argentojarosite (AgFe3(SO4)2(OH)6), at 300 K / r²SCAN+U / κ_lat (a axis): 1.2 W m⁻¹ K⁻¹ / lattice thermal conductivity along the b axis: 1.2 W m⁻¹ K⁻¹ / LTC along the c-axis: 0.70 W m⁻¹ K⁻¹
Pd6PtGa (No. 123) / DFT-r2SCAN / electric field gradient Vzz at Pt: -7.52 ×10²¹ V/m² / electric field gradient asymmetry η at the platinum nucleus: 0.00
NASICON-type CaZr4(PO4)6, at 300 K / DFT-r2SCAN / cutoff frequency for 50% of the phonon heat transport in 100 nm grains: 73 1/cm / cutoff frequency for 90% of the phonon heat transport in 100 nm grains: 251 1/cm
LaAgMo2O8 (No. 82) / DFT-r2SCAN / Fröhlich coupling constant α for electrons: 3.80 / electron-polaron binding energy Eb: 196 meV
Ba2PdHfO6 (No. 225), holes / HSE06+SOC / max. power factor/τ (T = 300 K): 20 ×10¹⁰ W/(m K² s) / max. power factor/τ (T = 600 K): 43 ×10¹⁰ W/(m K² s) / max. power factor/τ (T = 900 K): 53 ×10¹⁰ W/(m K² s)
La2IrPd3Sb4 (P-4m2) / DFT-r2SCAN / electric field gradient Vzz at Ir: -11.0 ×10²¹ V/m² / electric field gradient asymmetry η at the iridium nucleus: 0.00
a-CuZr (atomic ratio Cu:Zr = 57:43) / DFT-r2SCAN (remark: a learned potential made the glass; the density missed its lab check) / mean coordination by solid-angle shells: 12.077 / mean bond length by solid-angle shells: 2.851 Å
Ca2Ir3Sn (No. 166) / DFT-r2SCAN / electric field gradient Vzz at Ir: -22.4 ×10²¹ V/m² / electric field gradient asymmetry η at the iridium nucleus: 0.18
Li2CuHgF8 (No. 12) / DFT-r2SCAN / electric field gradient asymmetry η at the lithium nucleus: 0.64 / electric field gradient Vzz at Cu: -24.2 ×10²¹ V/m²
InSbTe2 (No. 160), electrons / r²SCAN+SOC (remark: The undoped crystal's own electrons and holes change the coefficient by 10 μV/K or more up to 10²⁰ per cm³ at 300 K, up to 10²⁰ at 600 K and up to 10²⁰ at 900 K, and the second set's often at heavier doping and lower temperature too. Those values, of which some even have their sign reversed, hang on the overlap, and on giving electrons and holes the same relaxation time. r2SCAN can close a real gap. HSE06 gives these bands no gap) / 900 K Seebeck coefficient when doped to 1e+18 carriers per cubic centimeter: 0 μV/K / 900 K Seebeck coefficient when doped to 1e+19 carriers per cubic centimeter: -5 μV/K
K2AuPuO6 (No. 139) / r²SCAN+U / electric field gradient Vzz at Au: 2.87 ×10²¹ V/m² / electric field gradient asymmetry η at the gold nucleus: 0.03
Mg3WO6 (No. 148), tungsten monovacancy, site 3b at 0 0 0.5 / r²SCAN with HSE06 band edges / unpaired electron count at charge +2: 2 / unpaired electron count at charge 0: 2